Computed values

1. MgYAu2Cd2 (#164), +1.5% biaxial strain in the (0001) plane: HSE06 (remark: without LO-TO splitting) top zone-centre optical mode 233 cm^-1
2. RbScZnBr6 (P312): r2SCAN (remark: without LO-TO splitting) top zone-centre optical mode 262 cm^-1
3. GeHfO4 (#65): PET-OMAD-S+D3(BJ) (machine-learned potential) (remark: without LO-TO splitting) top zone-centre optical mode 806 cm^-1
4. In3SbP2As2 (#38), on the lattice of In3GaP2As2: PBEsol (remark: without LO-TO splitting) top zone-centre optical mode 339 cm^-1
5. RbMg4Sb3 (#166): PBEsol (remark: without LO-TO splitting) top zone-centre optical mode 303 cm^-1
6. Fe2CoGe (#123), -1% biaxial strain in the (100) plane: PET-OMat-S (machine-learned potential) (remark: without LO-TO splitting) top zone-centre optical mode 284 cm^-1
7. Ra2YMoO6 (#225): PBEsol (remark: without LO-TO splitting) top zone-centre optical mode 750 cm^-1
8. CaGeIn4O8 (#160): r2SCAN (remark: without LO-TO splitting) top zone-centre optical mode 664 cm^-1